r²SCAN gives orthorhombic NbNiGe (Pnma) (biaxial ε_∥ = +1%, (001) plane) an average DOS within approximately ±0.4 eV of the Fermi level of 0.583 states/eV per atom, a strain energy per atom of 2.815 meV atom⁻¹ and an average of the two in-plane principal stresses (tension taken as positive) of 3.284 GPa.
LDA predicts that Ga7P2Bi4Sb (R3m) has an average DOS within approximately ±0.4 eV of the Fermi level of 0.112 states/eV per atom.
r²SCAN predicts that hexagonal NbCo₂ (P6₃/mmc) (-1.5% axial strain in the [0001] direction) has an average DOS within approximately ±0.4 eV of the Fermi level of 1.311 states/eV per atom, a spin polarisation near the Fermi level of -12.16 % and a largest atomic spin magnetic moment of 1.538 μ_B.
PBEsol gives V2WN3 (P3) (-1% biaxial strain in the (0001) plane) an average DOS within approximately ±0.4 eV of the Fermi level of 0.564 states/eV per atom, a strain energy per atom of 4.185 meV atom⁻¹ and an average of the two in-plane principal stresses (tension taken as positive) of -7.020 GPa.
r²SCAN predicts that monoclinic Nb₁₀PdPt (C2/m) has an average DOS within approximately ±0.4 eV of the Fermi level of 0.882 states/eV per atom, a Hill-averaged shear modulus G_H of 64.33 GPa, a Young's modulus (Voigt–Reuss–Hill average) of 173.6 GPa, a polycrystalline Poisson's ratio ν (Hill average) of 0.349, a polycrystalline longitudinal sound velocity of 5.331 km/s and a v_t (polycrystal) of 2.565 km/s.
PBEsol predicts that rhombohedral Sr₃Cr₂O₈ (R3̄m) (+1.5% axial strain in the [0001] direction) has an average DOS within approximately ±0.4 eV of the Fermi level of 0.381 states/eV per atom, a spin polarisation near the Fermi level of 97.77 %, a strain energy per atom of 1.390 meV atom⁻¹ and an axial stress under uniaxial loading (tensile positive) of 2.247 GPa.
r²SCAN predicts that rhombohedral MgCoNi₃O₈ (R3̄m) has an average DOS within approximately ±0.4 eV of the Fermi level of 0.658 states/eV per atom, a Hill-averaged shear modulus G_H of 66.18 GPa, a Young's modulus (Voigt–Reuss–Hill average) of 167.3 GPa, a C11 of 336.0 GPa, a C12 of 113.0 GPa and a C13 of 48.39 GPa.
r²SCAN gives trigonal Ge₃Si₂C (P3m1) (biaxial ε_∥ = +2%, (101̄0) plane) an average DOS within approximately ±0.4 eV of the Fermi level of 0.117 states/eV per atom, a strain energy per atom of 9.585 meV atom⁻¹ and an average of the two in-plane principal stresses (tension taken as positive) of 4.178 GPa.
optB88-vdW predicts that triclinic Ir₄Pt₆Ni₂CuAu₃ (P1) has an average DOS within approximately ±0.4 eV of the Fermi level of 1.177 states/eV per atom.
r²SCAN gives monoclinic Co₂Cu₄Al₅In₃ (C2) an average DOS within approximately ±0.4 eV of the Fermi level of 0.338 states/eV per atom.
r²SCAN gives cubic La₃Te₄ (I4̄3d) (+2% [110] uniaxial strain, lateral dimensions fixed) an average DOS within approximately ±0.4 eV of the Fermi level of 0.820 states/eV per atom, a strain energy per atom of 3.162 meV atom⁻¹ and an axial stress under uniaxial loading (tensile positive) of 1.397 GPa.
LAK predicts that orthorhombic Cd₂SnS₃ (Immm) has an average DOS within approximately ±0.4 eV of the Fermi level of 0.076 states/eV per atom.
MS-PBEl gives tetragonal HoPo (holmium polonide) (I4/mmm) ((001)-plane biaxial strain: +3%, cell clamped out of plane) an average DOS within approximately ±0.4 eV of the Fermi level of 1.034 states/eV per atom and a largest atomic spin magnetic moment of 3.346 μ_B.
HSE06 gives monoclinic Co₆NiPd (Pm) (Pm atomic arrangement with 56% mixed pairs) (remark: doubtful: the cells may be in different spin or electronic states, so their differences needn't come from the stated change) an average DOS within approximately ±0.4 eV of the Fermi level of 0.314 states/eV per atom, a spin polarisation near the Fermi level of -26.83 % and a largest atomic spin magnetic moment of 2.117 μ_B.
PBEsol predicts that tetragonal PtCo₂Ni₉ (P4/mmm) (under an applied pressure of 4 GPa) has an average DOS within approximately ±0.4 eV of the Fermi level of 1.364 states/eV per atom, a spin polarisation near the Fermi level of -63.56 %, a Hill-averaged shear modulus G_H of 113.4 GPa, a Young's modulus (Voigt–Reuss–Hill average) of 296.3 GPa, a C11 of 348.4 GPa and a C12 of 206.4 GPa.
LDA gives MnN (I4/mmm) (+1% biaxial strain in the (001) plane) an average DOS within approximately ±0.4 eV of the Fermi level of 0.736 states/eV per atom, a largest atomic spin magnetic moment of 2.415 μ_B, a magnetocrystalline anisotropy energy E_MCA (positive favors an easy axis) of 0.036 meV atom⁻¹, a MAE per unit volume (positive for easy-axis anisotropy) of 0.712 MJ/m³, an element-resolved orbital moment for the most magnetic element of -0.001 μ_B and a strain energy per atom of 2.434 meV atom⁻¹. Experiment gives unstrained MnN (θ, tetragonally distorted rocksalt, I4/mmm) an ordered moment of 3.3 μB (for Mn, 298 K, neutron powder diffraction).
MS2 gives cubic CaIn₅O₈ (F4̄3m) (under an applied pressure of 15 GPa) an average DOS within approximately ±0.4 eV of the Fermi level of 0.078 states/eV per atom.
vdW-DF2 gives monoclinic WAlO₄ (Cm) an average DOS within approximately ±0.4 eV of the Fermi level of 0.194 states/eV per atom.
r²SCAN gives orthorhombic Fe₃Ir₂PdNi₆ (Pmm2) ((001)-plane biaxial strain: +2.4%, cell clamped out of plane) an average DOS within approximately ±0.4 eV of the Fermi level of 0.701 states/eV per atom, a spin polarisation near the Fermi level of -31.78 % and a largest atomic spin magnetic moment of 3.270 μ_B.
mBEEF gives orthorhombic LaCoRhPt₃ (Imma) (remark: not the ground state) an average DOS within approximately ±0.4 eV of the Fermi level of 0.760 states/eV per atom, a spin polarisation near the Fermi level of -12.94 % and a largest atomic spin magnetic moment of 2.130 μ_B.
BEEF-vdW gives trigonal GaAl₅N₅Sb (P3m1) an average DOS within approximately ±0.4 eV of the Fermi level of 0.096 states/eV per atom.
PBEsol gives monoclinic Zr₄Ir₄Si₃Ge (Pm) (-4.5% [100] uniaxial strain, lateral dimensions fixed) an average DOS within approximately ±0.4 eV of the Fermi level of 0.531 states/eV per atom, a strain energy per atom of 36.88 meV atom⁻¹ and an axial stress under uniaxial loading (tensile positive) of -17.21 GPa.
HSE03 gives triclinic Ag₃Te₆BrCl₂ (P1) (under an applied pressure of 6 GPa) (remark: doubtful: the average over energy may be far from the value at the Fermi level itself, and can even change the other way) an average DOS within approximately ±0.4 eV of the Fermi level of 0.171 states/eV per atom.
PBEsol gives Sr2Cr3As2O2 (I4/mmm) (no spin) an average DOS within approximately ±0.4 eV of the Fermi level of 1.000 states/eV per atom and an E − E(FM start) of 242.9 meV per Cr atom.